compound; case; theory; remark; result
TaBr₂* + H* → TaBr* + HBr* on Si-terminated TaSi₂(101̄2); -; harmonic transition-state theory on rev-vdW-DF2; this method missed its lab check on barriers; "log10 of the forward rate constant in s⁻¹ (200 °C, per site at unit coverages) -3.1; log10 of the forward rate constant in s⁻¹ (300 °C, per site at unit coverages) -0.2; log10 of the forward rate constant in s⁻¹ (400 °C, per site at unit coverages) 1.8; log10 of the backward rate constant in s⁻¹ (300 °C, per site at unit coverages) 11.4"
NiCl* + H* → Ni* + HCl* over the Al/Ni-terminated NiAl (110) surface; -; harmonic transition-state theory on rev-vdW-DF2; "this method missed its lab check on barriers; only an estimate, as no saddle converged"; "log10 of the forward rate constant in s⁻¹ (200 °C, per site at unit coverages) -1.8; log10 of the forward rate constant in s⁻¹ (300 °C, per site at unit coverages) 1.2; log10 of the forward rate constant in s⁻¹ (400 °C, per site at unit coverages) 3.2; log10 of the backward rate constant in s⁻¹ (300 °C, per site at unit coverages) 13.1"
splitting of adsorbed SiI₂CH₃ into adsorbed SiICH₃ and one iodine adatom on the silicon-terminated (101̄1) plane of hexagonal MoSi₂; -; harmonic transition-state theory on RPBE//rev-vdW-DF2; the surface itself rearranges; "log10 of the forward rate constant in s⁻¹ (200 °C) 11.5; log10 of the forward rate constant in s⁻¹ (300 °C) 11.7; log10 of the forward rate constant in s⁻¹ (400 °C) 11.9; log10 of the backward rate constant in s⁻¹ (300 °C, per site at unit coverages) 5.2"
splitting of adsorbed CH₃C(CH₃)N into adsorbed CH₃C(CH₂)N and one hydrogen adatom on the nitrogen-terminated (101̄1) plane of epsilon-phase TaN; -; harmonic transition-state theory on r2SCAN+rVV10//rev-vdW-DF2; the same calculation in rev-vdW-DF2 missed its lab check on barriers; "log10 of the forward rate constant in s⁻¹ (200 °C) 7.0; log10 of the forward rate constant in s⁻¹ (300 °C) 8.0; log10 of the forward rate constant in s⁻¹ (400 °C) 8.7; log10 of the backward rate constant in s⁻¹ (300 °C, per site at unit coverages) -3.8"
AlHI₂(a) → AlHI(a) + I(a) on Al₃Sc(111)-Al/Sc; -; harmonic transition-state theory on optB88-vdW//rev-vdW-DF2; the same calculation in rev-vdW-DF2 missed its lab check on barriers; "log10 of the forward rate constant in s⁻¹ (200 °C) 11.2; log10 of the forward rate constant in s⁻¹ (300 °C) 11.4; log10 of the forward rate constant in s⁻¹ (400 °C) 11.6; log10 of the backward rate constant in s⁻¹ (300 °C, per site at unit coverages) 10.2; log10 of the reaction probability per collision from the gas (300 °C) 0.0"
reaction CH4* → CH3* + H* on Si-terminated ZrSi2(021) (axes c < a < b); -; harmonic transition-state theory on RPBE//rev-vdW-DF2; -; "log10 of the forward rate constant in s⁻¹ (200 °C) -5.0; log10 of the forward rate constant in s⁻¹ (300 °C) -2.5; log10 of the forward rate constant in s⁻¹ (400 °C) -0.7; log10 of the backward rate constant in s⁻¹ (300 °C, per site at unit coverages) -3.5; log10 of the reaction probability per collision from the gas (300 °C) -15.4"
O₃(ads) → O₂(ads) + O(ads) on Rh(111) at a Cl precoverage of 4.0 nm⁻²; 1.01 nm² cell; harmonic transition-state theory on r2SCAN+rVV10//rev-vdW-DF2; "the same calculation in rev-vdW-DF2 missed its lab check on clean surfaces' barriers; an adsorbed state may be short-lived; it may split as it lands; a stray imaginary mode, so a lower structure may lie near; no saddle was found on the path; the slab's lower magnetic state isn't used"; "log10 of the forward rate constant in s⁻¹ (200 °C) 12.6; log10 of the forward rate constant in s⁻¹ (300 °C) 12.9; log10 of the forward rate constant in s⁻¹ (400 °C) 13.0"
elementary step CH₃CH(CH₃)O* + * → CH₃CHCH₃* + O* on Al₃Ti(110) with Al termination; -; harmonic transition-state theory on RPBE//rev-vdW-DF2; the barrier may be too low, as DFT didn't follow the whole path; "log10 of the forward rate constant in s⁻¹ (200 °C) 4.5; log10 of the forward rate constant in s⁻¹ (300 °C) 6.1; log10 of the forward rate constant in s⁻¹ (400 °C) 7.2; log10 of the backward rate constant in s⁻¹ (300 °C, per site at unit coverages) 0.5"
elementary step CH₃F* + * → CH₃* + F* on Mo(110); -; harmonic transition-state theory on r2SCAN+rVV10//rev-vdW-DF2; the same calculation in rev-vdW-DF2 missed its lab check on barriers; "log10 of the forward rate constant in s⁻¹ (200 °C) 6.3; log10 of the forward rate constant in s⁻¹ (300 °C) 7.5; log10 of the forward rate constant in s⁻¹ (400 °C) 8.4; log10 of the backward rate constant in s⁻¹ (300 °C, per site at unit coverages) -14.0; log10 of the reaction probability per collision from the gas (300 °C) -3.5"
elementary step CH₂CHCHCH₂O* + * → CH₂CHCCH₂O* + H* on Ru(101̄1); -; harmonic transition-state theory on r2SCAN+rVV10//rev-vdW-DF2; the same calculation in rev-vdW-DF2 missed its lab check on barriers; "log10 of the forward rate constant in s⁻¹ (200 °C) 12.5; log10 of the forward rate constant in s⁻¹ (300 °C) 12.6; log10 of the forward rate constant in s⁻¹ (400 °C) 12.7; log10 of the backward rate constant in s⁻¹ (300 °C, per site at unit coverages) 7.2"
reaction Ti(CH3CH(CH3)O)3(NH2)* → Ti(CH3CH(CH3)O)3(NH)* + H* on N/Ti-terminated TiN(100); -; harmonic transition-state theory on rev-vdW-DF2; this method missed its lab check on barriers; "log10 of the forward rate constant in s⁻¹ (200 °C) -0.4; log10 of the forward rate constant in s⁻¹ (300 °C) 1.9; log10 of the forward rate constant in s⁻¹ (400 °C) 3.6; log10 of the backward rate constant in s⁻¹ (300 °C, per site at unit coverages) 8.0"
the reaction CH3N* → CH3* + N* on Si-terminated Mo3Si(110); -; harmonic transition-state theory on rev-vdW-DF2; this method missed its lab check on barriers; "log10 of the forward rate constant in s⁻¹ (200 °C) -5.2; log10 of the forward rate constant in s⁻¹ (300 °C) -2.0; log10 of the forward rate constant in s⁻¹ (400 °C) 0.3; log10 of the backward rate constant in s⁻¹ (300 °C, per site at unit coverages) -1.4"
surface reaction SiClOCH₃_ads → CH₃O_ads + SiCl_ads on NbSi₂(101̄2), Si termination; -; harmonic transition-state theory on RPBE//rev-vdW-DF2; the barrier may be too low, as DFT didn't follow the whole path; "log10 of the forward rate constant in s⁻¹ (200 °C) 10.6; log10 of the forward rate constant in s⁻¹ (300 °C) 10.9; log10 of the forward rate constant in s⁻¹ (400 °C) 11.1; log10 of the backward rate constant in s⁻¹ (300 °C, per site at unit coverages) 5.3"
ligand dissociation Al(CH₂CHCH₂)(N(CH₃)₂)* → Al(CH₂CHCH₂)* + N(CH₃)₂* on the Al/Rh-terminated (110) facet of RhAl; -; harmonic transition-state theory on optB88-vdW//rev-vdW-DF2; the same calculation in rev-vdW-DF2 missed its lab check on barriers; "log10 of the forward rate constant in s⁻¹ (200 °C) 3.8; log10 of the forward rate constant in s⁻¹ (300 °C) 5.5; log10 of the forward rate constant in s⁻¹ (400 °C) 6.7; log10 of the backward rate constant in s⁻¹ (300 °C, per site at unit coverages) 10.7"
surface reaction Al(N(CH₃)₂)3Cl(ads) → Al(N(CH₃)₂)3(ads) + Cl(ads) on CoAl(110) with mixed Al/Co termination; -; harmonic transition-state theory on optB88-vdW//rev-vdW-DF2; the same calculation in rev-vdW-DF2 missed its lab check on barriers; "log10 of the forward rate constant in s⁻¹ (200 °C) 8.0; log10 of the forward rate constant in s⁻¹ (300 °C) 8.9; log10 of the forward rate constant in s⁻¹ (400 °C) 9.6; log10 of the backward rate constant in s⁻¹ (300 °C, per site at unit coverages) 1.9"
decomposition of SiCl₂F₂* into SiClF₂* and Cl* over Si/Ti-terminated TiSi₂(131) in the C54 phase (lattice constants ordered a < b < c); -; harmonic transition-state theory on r2SCAN+rVV10//rev-vdW-DF2; the same calculation in rev-vdW-DF2 missed its lab check on barriers; "log10 of the forward rate constant in s⁻¹ (200 °C) 10.2; log10 of the forward rate constant in s⁻¹ (300 °C) 10.6; log10 of the forward rate constant in s⁻¹ (400 °C) 10.9; log10 of the backward rate constant in s⁻¹ (300 °C, per site at unit coverages) -9.7; log10 of the reaction probability per collision from the gas (300 °C) -0.1"
reaction Al(CH3CH(CH2)CH3)2Cl* → Al(CH3CH(CH2)CH3)Cl* + CH3CH(CH2)CH3* on Al-terminated θ-CuAl2(001); -; harmonic transition-state theory on r2SCAN+rVV10//rev-vdW-DF2; the same calculation in rev-vdW-DF2 missed its lab check on barriers; "log10 of the forward rate constant in s⁻¹ (200 °C) 7.3; log10 of the forward rate constant in s⁻¹ (300 °C) 8.2; log10 of the forward rate constant in s⁻¹ (400 °C) 8.8; log10 of the backward rate constant in s⁻¹ (300 °C, per site at unit coverages) 7.6; log10 of the reaction probability per collision from the gas (300 °C) 0.0"
elementary step CH₂C* + * → CHC* + H* on W(110); -; harmonic transition-state theory on RPBE//rev-vdW-DF2; -; "log10 of the forward rate constant in s⁻¹ (200 °C) 10.9; log10 of the forward rate constant in s⁻¹ (300 °C) 11.2; log10 of the forward rate constant in s⁻¹ (400 °C) 11.4; log10 of the backward rate constant in s⁻¹ (300 °C, per site at unit coverages) 1.2"
dissociation of SiCl₂OC(CH₃)(CHC(CH₃)(O))* into acac* and SiCl₂* on Si-terminated PtSi(011) (b < a < c setting); acac: acetylacetonate; harmonic transition-state theory on optB88-vdW//rev-vdW-DF2; "the same calculation in rev-vdW-DF2 missed its lab check on barriers; the barrier may be far too high, as the path may not begin at the reactant's lowest pose"; "log10 of the forward rate constant in s⁻¹ (200 °C) -2.1; log10 of the forward rate constant in s⁻¹ (300 °C) 0.8; log10 of the forward rate constant in s⁻¹ (400 °C) 2.8; log10 of the backward rate constant in s⁻¹ (300 °C, per site at unit coverages) 6.3"
CH₃C(ads) → CH₂C(ads) + H(ads) on Si-terminated RhSi(011) (MnP type, axes b < a < c); -; harmonic transition-state theory on optB88-vdW//rev-vdW-DF2; the same calculation in rev-vdW-DF2 missed its lab check on barriers; "log10 of the forward rate constant in s⁻¹ (200 °C) 6.8; log10 of the forward rate constant in s⁻¹ (300 °C) 7.8; log10 of the forward rate constant in s⁻¹ (400 °C) 8.5; log10 of the backward rate constant in s⁻¹ (300 °C, per site at unit coverages) 7.3"
splitting of surface-bound Mo(NH₃)Cl₃ into surface-bound Mo(NH₃)Cl₂ and one chlorine adatom on the (001) face of beta-Mo₂N terminated by molybdenum and nitrogen; -; harmonic transition-state theory on r2SCAN+rVV10//rev-vdW-DF2; the same calculation in rev-vdW-DF2 missed its lab check on barriers; "log10 of the forward rate constant in s⁻¹ (200 °C) 12.4; log10 of the forward rate constant in s⁻¹ (300 °C) 12.4; log10 of the forward rate constant in s⁻¹ (400 °C) 12.4; log10 of the backward rate constant in s⁻¹ (300 °C, per site at unit coverages) 10.1"
the reaction Co(CH2CCH2)(CO)3* → Co(CO)3* + CH2CCH2* on Co(0001); -; harmonic transition-state theory on rev-vdW-DF2; this method missed its lab check on barriers; "log10 of the forward rate constant in s⁻¹ (200 °C) 9.1; log10 of the forward rate constant in s⁻¹ (300 °C) 9.9; log10 of the forward rate constant in s⁻¹ (400 °C) 10.4"
the reaction HI* + O* → OH* + I* on Ni-terminated δ-Ni2Si(100) (axes b < a < c); -; harmonic transition-state theory on RPBE//rev-vdW-DF2; -; "log10 of the forward rate constant in s⁻¹ (200 °C, per site at unit coverages) 11.1; log10 of the forward rate constant in s⁻¹ (300 °C, per site at unit coverages) 11.3; log10 of the forward rate constant in s⁻¹ (400 °C, per site at unit coverages) 11.5; log10 of the backward rate constant in s⁻¹ (300 °C, per site at unit coverages) 0.1"
elementary step SiH₃* + * → SiH₂* + H* on Ir(111); -; harmonic transition-state theory on rev-vdW-DF2; "this method missed its lab check on barriers; no saddle was found on the path"; "log10 of the forward rate constant in s⁻¹ (200 °C) 13.0; log10 of the forward rate constant in s⁻¹ (300 °C) 13.1; log10 of the forward rate constant in s⁻¹ (400 °C) 13.1; log10 of the backward rate constant in s⁻¹ (300 °C, per site at unit coverages) 4.4"
elementary step CHC* + * → C2* + H* on NiSi₂(111) with Si termination; -; harmonic transition-state theory on optB88-vdW//rev-vdW-DF2; the same calculation in rev-vdW-DF2 missed its lab check on barriers; "log10 of the forward rate constant in s⁻¹ (200 °C) 0.4; log10 of the forward rate constant in s⁻¹ (300 °C) 2.7; log10 of the forward rate constant in s⁻¹ (400 °C) 4.2; log10 of the backward rate constant in s⁻¹ (300 °C, per site at unit coverages) 5.7"
the reaction Si2H6* + Cl* → SiH3SiH2* + HCl* on Si-terminated TiSi(210) (axes b < c < a); -; harmonic transition-state theory on optB88-vdW//rev-vdW-DF2; "the same calculation in rev-vdW-DF2 missed its lab check on barriers; an adsorbate has partly split; the barrier may be too low, as DFT didn't follow the whole path; the barrier may be far too high, as the path may not begin at the reactant's lowest pose"; "log10 of the forward rate constant in s⁻¹ (200 °C, per site at unit coverages) -8.3; log10 of the forward rate constant in s⁻¹ (300 °C, per site at unit coverages) -4.4; log10 of the forward rate constant in s⁻¹ (400 °C, per site at unit coverages) -1.7"
SiHCl₃* → SiCl₃* + H* on Cl-precovered, Si-terminated CoSi₂(111) (9.0 Cl/nm²); 1.12 nm² cell; harmonic transition-state theory on rev-vdW-DF2; "this method missed its lab check on clean surfaces' barriers; the surface itself rearranges; the barrier may be too high, as the path starts above the reactants' lowest state; the layer rearranges into a higher form than its reference, and a lower one may exist; may include a further rebuilding of the surface; may be too fast, as any rise to the separated fragments isn't counted"; "log10 of the forward rate constant in s⁻¹ (200 °C) -16.4; log10 of the forward rate constant in s⁻¹ (300 °C) -11.6; log10 of the forward rate constant in s⁻¹ (400 °C) -8.2"
the reaction CH3O* → HCHO* + H* on Si-terminated tetragonal WSi2(112); -; harmonic transition-state theory on rev-vdW-DF2; this method missed its lab check on barriers; "log10 of the forward rate constant in s⁻¹ (200 °C) -4.5; log10 of the forward rate constant in s⁻¹ (300 °C) -1.5; log10 of the forward rate constant in s⁻¹ (400 °C) 0.6; log10 of the backward rate constant in s⁻¹ (300 °C, per site at unit coverages) 1.3"